Computed values

Task: estimate the r2SCAN+rVV10 result for Na2Ni(CN)4·3H2O (P-1).
Answer: elastic constant C24 -4.3 GPa, elastic constant C25 -0.6 GPa, elastic constant C26 4.8 GPa, elastic constant C34 -0.7 GPa, elastic constant C35 1.3 GPa and elastic constant C36 0.4 GPa

Q: What does r2SCAN give for HfRh6SiP3 (P-6)?
A: The real part of the dielectric function at 633 nm is 11 and the imaginary dielectric function ε2(633 nm) is 22.